Computed values

crystal & symmetry & case & method & remark & result \\
\hline
BCoO$_3$ & R$\bar{3}$c & nitrogen-on-oxygen substitution & r2SCAN with HSE06 band edges & - & number of unpaired electrons per defect of charge +1 0.00; number of unpaired electrons per defect of charge 0 1; number of unpaired electrons per defect of charge -1 0.00 \\
Mg$_2$S$_2$SeZn & Cmc2$_1$ & aluminum-on-zinc substitution & r2SCAN with HSE06 band edges & further charges may be stable & number of unpaired electrons per defect of charge +1 0.00; number of unpaired electrons per defect of charge 0 1 \\
ZnTe & P63mc & Sb on Te's site, site 2b at 1/3 2/3 0.47 & r2SCAN+rVV10 with HSE06 band edges & - & number of unpaired electrons per defect of charge 0 1; number of unpaired electrons per defect of charge -1 0.00 \\
ABW-type AlO$_4$RbSi & - & vacant rubidium site & r2SCAN with HSE06 band edges & further charges may be stable & number of unpaired electrons per defect of charge 0 1; number of unpaired electrons per defect of charge -1 0.00 \\